Computed values

[DFT-LDA] rutile TiO2, (100) film at -3% biaxial strain, space group Pnnm, the ideal rutile cell's axes (remark: not checked against measurements): lattice parameter along the a axis = 4.719 Å, b-axis lattice constant = 4.415 Å, c-axis lattice constant = 2.832 Å, Vf.u. = 29.50 Å³
[HSE06 at r²SCAN's lattice] β-trisilicon tetranitride [P63/m, No. 176], C-Ge pair (C_Si–Ge_Si), charge -2, C1 symmetry, local vibrational mode: the highest of 2 found about its light atoms, in a phonon gap (remark: its lab check passed, but had no case like this; further local modes may be missing; may lie within the host's longitudinal optical band): harmonic frequency = 784 cm⁻¹
[HISS + one-dimensional multiphonon theory with HSE06 coupling] monoclinic hafnium(IV) oxide [P21/c, No. 14], Os substituting for Hf, net spin moment: 1 μB for charge -3, 0 μB for charge -4, metastable defect configuration for charge -3 (remark: one charge is never the lowest (negative U); the repulsion is overstated; such values missed their lab check badly, and real capture can be far faster): electron capture cross section by direct multiphonon emission at 300 K for the defect in charge state -3 = 7.8e-21 cm²
[HISS] F_O in low-density a-InGaZnO4 (5.53 g/cm³), parent site O, CN = 4: Ga (1.91 Å), Zn (2.01, 2.03, 2.19 Å) (remark: a learned potential made the glass; not checked against measurements; one site in one model): E_CBM - E(+/−) = -0.23 eV
[r²SCAN-D4//ωB97X-D3(BJ)] the gas-phase ion-pair formation e⁻ + SnCl4(OMe2) → SnCl4⁻ + Me2O⁺ + e⁻ (remark: not checked against measurements): thermodynamic energy threshold E_thr at 0 K = 7.26 eV
[PBEsol + Boltzmann transport with a constant mean free path] orthorhombic NiW3B3 [Cmcm, No. 63], r2SCAN-relaxed structure, a < b < c (remark: the same calculation in r2SCAN missed its lab check): ordinary low-field Hall coefficient RH for B ∥ a at 295 K (negative for electrons) = -3.31 ×10⁻¹⁰ m³/C, ordinary Hall effect (OHE) coefficient in a weak b-axis magnetic field at 295 K (negative for electrons) = -0.759 ×10⁻¹⁰ m³/C, 295 K low-field ordinary Hall coefficient (B along c, electrons negative, holes positive) = -2.05 ×10⁻¹⁰ m³/C, orientationally averaged weak-field ordinary Hall coefficient at 295 K = -2.04 ×10⁻¹⁰ m³/C
[PBE0-D3(BJ)//ωB97X-D3(BJ)] gaseous NiCl2(thf), name: dichloro(tetrahydrofuran)nickel (remark: not checked against measurements): vertical ionization energy = 9.69 eV, E(neutral) − E(anion) with both at the neutral equilibrium geometry = 1.73 eV, adiabatic EA = 1.96 eV, negative-ion vertical detachment energy = 2.29 eV
[HSE06-D3(BJ)//r²SCAN+rVV10 with a ωB97M-V cluster correction] Si(111) with one H on each top Si atom, etch step (*Si)SiBr3 + Br2(g) → *SiBr + SiBr4(g) (Br2 breaking the last Si-Si back bond), 1.15 nm² supercell (remark: r2SCAN+rVV10 missed its lab check on barriers; a lower path may exist): barrier height measured from the adsorbed state = 1.95 eV, ETS − E_separated reactants = 1.55 eV, transition-state energy relative to the adsorbed products = 4.26 eV, highest overall barrier between any state and a later state, with the desorption step counted = 1.95 eV
[PBE0-D3(BJ)//ωB97X-D3(BJ)] gaseous RhCp(C4H6), name: (butadiene)(cyclopentadienyl)rhodium (remark: not checked against measurements; the ion is at best metastable): adiabatic EA = -0.26 eV, negative-ion vertical detachment energy = 0.60 eV
[LAK on r²SCAN geometries] amorphous mixed oxide of indium, gallium and zinc in the atomic proportions 5:1:6, O atom (bonded to 1 In and 2 Zn; 3.39 Å from the defect) at an O vacancy holding two H (charge 0; as two H on metals; the missing O was bonded to 2 In and 1 Ga; nearest metals Ga at 1.8 Å, In at 2.1 Å, Zn at 3.0 Å, In at 3.2 Å and Zn at 3.4 Å) (remark: such values missed their lab check; a learned potential made the glass; includes a lasting rearrangement of the glass): NQCC C_Q for ¹⁷O = 4.19 MHz
[RPBE//rev-vdW-DF2] AlBr3 on Mo(111) (remark: the same calculation in rev-vdW-DF2 missed its lab check; some starts fell apart, so it may be short-lived): adsorbate binding energy (negative = attractive) = -3.06 eV, formation energy, ΔE_form, using solid Al, HBr gas and H2 gas as references = -5.97 eV
[HSE06-D3(BJ)//r²SCAN+rVV10] a-SiO2 with a free-OH surface coverage of 1.4 groups/nm², etch step (*O)3Si(OH) + HF(g) → (*O)2SiF(OH) + *OH (HF breaking the Si-O back bond), reaction site: Si, initial bonds to O: 1.62, 1.64, 1.64 and 1.66 Å, bond broken: 1.64 Å, cell area: 1.45 nm² (remark: one patch of a glass that a learned potential made; one site of one small amorphous model; the surface is metastable, as it has a lower form): calculated thin-slab energy gap before the reaction step, taking surface states into account = 6.90 eV, energy of the highest occupied state of the initial slab, referenced to vacuum = -8.95 eV, lowest unoccupied level of the slab relative to the vacuum level before reaction = -2.05 eV, calculated thin-slab band gap including surface states with the products adsorbed = 7.02 eV